Formula  Theory  Remark  Result
4H-SiC with an a-B0.6Mg0.4O1.3 overlayer  r²SCAN with hybrid band edges  a learned potential made the glass  valence band offset (VBO, hole barrier) 3.317 eV
Re3Os/a-ZrO2 interface  r²SCAN with HSE06 band edges  a learned potential made the glass; doubtful  p-SBH 3.556 eV